formula & symmetry & system & theory & surface energy [J m⁻²] \\
\hline
In$_2$GaAsSb$_2$ & P3m1, No. 156 & (11$\bar{2}$0)-oriented surface, 9.0 Å thick & PBE & 0.37 \\